DFT results

| compound | symmetry | case | theory | remark | result |
|---|---|---|---|---|---|
| HfZrTa2W4C8 | P-1 | - | DFT-r2SCAN | - | N(E) within ~0.4 eV of E_F 0.231 states/eV per atom; mixing enthalpy with respect to C2/m HfTaW2C4 and C2/m ZrTaW2C4 0.422 meV per atom |
| TiRhAs(10-10) surface | P-62m | 5.6 Å film | DFT-r2SCAN | - | N(E) within ~0.2 eV of E_F 1.059 states/eV per atom |
| La5Ir2Sb | Fmmm | bismuth atom occupying an antimony lattice site (Bi(Sb)), 1 in 4 | rev-vdW-DF2 | - | N(E) within ~0.4 eV of E_F 0.878 states/eV per atom |
| La3Rh4Ga2 | C2/m | neutral rhodium antisite on the gallium site (Rh(Ga)), 27-atom cell, from the pure elements | MACE-MPA-0 (machine-learned potential) | - | formation energy E_f 1.09 eV |
| TiAgAl2 | I-4m2 | neutral missing titanium atom (V(Ti)), 36-atom cell | DFT-HSE06 | - | N(E) within ~0.4 eV of E_F 0.597 states/eV per atom |
| Ca2RuAgO6 | R3 | neutral missing ruthenium atom (V(Ru)), 40-atom cell | vdW-DF-cx | - | net spin magnetic moment per cell 1.926 μB; maximum atom-resolved spin moment 0.361 μB |
| CoCuIn3 | P3m1 | - | PBEsol+DMFT | - | maximum long-time d-shell magnetic moment in the paramagnetic phase 0.206 μB; maximum instantaneous local moment of a d shell 1.394 μB; quasiparticle mass enhancement 1/Z 1.353 |
| LaNiO6At | P312 | neutral hydrogen interstitial (H(i)), 27-atom cell | DFT-HSE06 | doubtful | theoretical width of the largest electronic gap close to E_F 0.961 eV |
| Sc7GaN8 | C2/m | neutral gallium antisite on the scandium site (Ga(Sc)) (site 3 of 4), 32-atom cell, from the pure elements | MACE-MPA-0 (machine-learned potential) | - | formation energy E_f 4.15 eV |
| Sc2Rh3Ga | P-3m1 | - | DFT-HSE06 | - | theoretical energy band gap 0.00 eV |
| Sr4ZnCdGe4O2S12 | P-4 | - | DFT-r2SCAN | - | VRH shear modulus G 21.97 GPa; Hill-averaged Young's modulus 57.02 GPa; mixing enthalpy with respect to P-421m Sr2ZnGe2OS6 and P-421m Sr2CdGe2OS6 1.083 meV per atom; polycrystalline Poisson's ratio ν (Hill average) 0.298; longitudinal sound velocity v_l (polycrystalline) 4.597 km s⁻¹; polycrystalline shear wave velocity 2.466 km s⁻¹ |
| Bi2InS4Cl | C2/m | lead atom occupying a bismuth lattice site (Pb(Bi)), 1 in 6 | HLE17 | - | theoretical width of the largest electronic gap close to E_F 2.000 eV; theoretical ε(lowest unoccupied) − ε(highest occupied) 0.085 eV |